When Al3PAs2 (space group Imm2) (-1% uniaxial strain along [010]) is calculated with PBEsol, the lattice constant a is 3.968 Å, the lattice constant b is 11.78 Å, the lattice constant c is 5.635 Å, the density is 3.300 g/cm³, the mean distance to the nearest neighbour is 2.397 Å and the shortest distance from P to its first shell of neighbours is 2.366 Å.